DFT-r2SCAN gives SnIn7Au4Rh2 (Pm) a mean distance d_avg of the 8 nearest atoms from the Au site of 2.861 Å.